Au2InZn3 [P-4m2]
functional: PBEsol
atomic volume: 19.2 Å³ per atom

IrPt3Rh4 [R-3m, rhombohedral], under an applied pressure of 4.5 GPa
functional: HSE03
atomic volume: 14.0 Å³ per atom

BiSbV2O8 [P2], +3% biaxial strain in the (100) plane
functional: PET-OMat-S (machine-learned potential)
atomic volume: 19.1 Å³ per atom

Ag2HgGeTe3S [Cm, monoclinic]
functional: HSE06
atomic volume: 30.2 Å³ per atom